Simulation summary

[PET-OMat-S (machine-learned potential)] monoclinic TaW₃Se₅Te₃ (space group Pm, no. 6), neutral missing Te atom (next to 3 W), 24-atom cell, μ_i = μ_i(pure element) (remark: doubtful: it includes the strain energy of another functional's geometry): formation energy E_f = 2.62 eV
[r2SCAN+D3(BJ)-ATM] rhombohedral InAlPSb (space group R3m, no. 160), neutral In on the Al site (next to 3 P and 1 Sb), 32-atom cell, μ_i = μ_i(pure element): formation energy E_f = 0.06 eV